First-principles data

1. monoclinic strontium tellurate (SrTeO4) (No. 15), (001) face, film thickness 4.1 Å: r2SCAN valence band maximum below the vacuum level 6.09 eV
2. Mg3MnN3 (P3), neutral Mg-on-Mn antisite, 42-atom cell: PBEsol total magnetization of the cell 1 Bohr magnetons, maximum site-projected spin moment 1.531 Bohr magnetons
3. cubic Fe2CrV (110) surface (No. 216), film thickness 6.0 Å: SOGGA (remark: doubtful: it includes the strain energy of another functional's geometry) specific surface energy 3.21 J m⁻²
4. monoclinic BiSr4SbBr2 (No. 11): r2SCAN enthalpy of formation -1.70 eV per atom